[PBEsol] SnGe4Se2Te3 [R3m, rhombohedral] (remark: doubtful: the cell is unstable against strain in DFT): second-order elastic constant C11 = 102.1 GPa, second-order elastic constant C12 = 21.67 GPa, second-order elastic constant C13 = 28.35 GPa, second-order elastic constant C33 = 54.42 GPa, second-order elastic constant C44 = -1.43 GPa
[SevenNet-l3i5 (machine-learned potential)] NaF3 [R-3m, rhombohedral]: second-order elastic constant C11 = 25.36 GPa, second-order elastic constant C12 = 9.29 GPa, second-order elastic constant C13 = 18.78 GPa, second-order elastic constant C33 = 72.43 GPa, second-order elastic constant C44 = -4.64 GPa
[MACE-MPA-0 (machine-learned potential)] zircon-type VScO4 [I41/amd, tetragonal]: second-order elastic constant C11 = 225.4 GPa, second-order elastic constant C12 = 95.81 GPa, second-order elastic constant C13 = 105.0 GPa, second-order elastic constant C33 = 277.4 GPa, second-order elastic constant C44 = -10.10 GPa
[r2SCAN] SiC2N4 [Pn-3m, cubic]: second-order elastic constant C11 = 110.1 GPa, second-order elastic constant C12 = 112.9 GPa, second-order elastic constant C44 = -3.57 GPa